DFT results

crystal; space group; case; functional; remark; result
TiWRuCu; No. 99; -; DFT-PBEsol; -; "density of states within about 0.2 eV of the Fermi level 0.471 states/eV per atom; mean Fermi velocity 3.712 10⁵ m/s"
ThRh₂Si₂; No. 139; -1.2% biaxial strain in the (100) plane; PET-OMat-S (machine-learned potential); -; volume 17.0 Å³ per atom
HfTa₃; No. 187; -; DFT-r2SCAN; -; energy of formation 0.31 eV per atom
YSc₂In₂N₅; No. 8; -; DFT-PBEsol; -; mean electron mass 0.45 electron masses
PbBi₂S₂Te₂; No. 160; -; r²SCAN+rVV10; doubtful: it includes the strain energy of another functional's geometry; energy of formation -0.10 eV per atom
alpha-GeTe; R3m; -1.6% biaxial strain in the (0001) plane; GW (G0W0 from PBE); -; calculated smallest direct gap 0.468 eV
TiWO₄; No. 119; -; r²SCAN+rVV10; -; density of states within about 0.2 eV of the Fermi level 0.305 states/eV per atom
YScInN₃; No. 107; -; DFT-PBEsol; -; volume 12.7 Å³ per atom
CdMgSSe; No. 25; -; DFT (LDA); -; hole mass (harmonic mean over directions) 0.370 m_e
ordered SnSe₀.₅Te₁.₅; No. 156; -; PET-OMAD-S (machine-learned potential); doubtful: it includes the strain energy of another functional's geometry; energy of formation -0.09 eV per atom
Na5LiSe3; P-62m; at 2 GPa; DFT-PBE; -; volume 24.0 Å³ per atom
InS; -; sheet; HSE06+D3(BJ)-ATM; -; ionization potential 6.99 eV